DFT results

r2SCAN+rVV10 run on InSeBr (Pmn21) finished: m*_DOS,e = 0.27 m₀, electron effective mass in the lightest direction = 0.24 m₀, effective electron mass mn* in the direction of largest mass = 0.31 m₀, splitting between the lowest and next conduction bands at the conduction band minimum = 0.67 eV, m*_DOS,h = 2.02 m₀, mh* along the lightest direction = 1.22 m₀